Simulation summary

According to r2SCAN+U, HfTi$_{2}$O$_{5}$ (P2$_{1}$/c) has a ΔE$_{f}$ of -3.40 eV per atom.
At the r2SCAN level, Ba3YInSb4 (P21/m, no. 11) shows a ΔE$_{f}$ of -1.12 eV per atom.
At the r2SCAN level, Si$_{4}$CN$_{4}$ (Pna2$_{1}$) shows a ΔE$_{f}$ of -1.01 eV per atom.
At the r2SCAN level, MgTiNb$_{2}$ (Fm$\bar{3}$m) shows a ΔE$_{f}$ of 0.34 eV per atom.
At the r2SCAN level, Y2CoVN4 (Pc) shows a ΔE$_{f}$ of -1.13 eV per atom.
At the r2SCAN+rVV10 level, ZnSbCl$_{7}$ (P$\bar{1}$) shows a ΔE$_{f}$ of -1.08 eV per atom.
According to r2SCAN, NaSr$_{2}$Mn$_{2}$As$_{3}$ (Cmcm) has a ΔE$_{f}$ of -0.93 eV per atom.
According to r2SCAN, NaAgSiF6 (P21212) has a ΔE$_{f}$ of -2.90 eV per atom.
According to r2SCAN+rVV10, Mn$_{7}$Rh$_{8}$P (Pm$\bar{3}$m) has a ΔE$_{f}$ of -0.49 eV per atom.
According to HSE06, BaV3NS4 (Pmmn) has a ΔE$_{f}$ of -1.55 eV per atom.
According to r2SCAN+U+rVV10, divanadium pentoxide (P2$_{1}$/m) has a ΔE$_{f}$ of -2.24 eV per atom. Experiment gives V2O5 (Pmmn) a formation enthalpy of -1600 kJ/mol (298 K).
According to r2SCAN, ScWCu2C (C2/m) has a ΔE$_{f}$ of -0.22 eV per atom.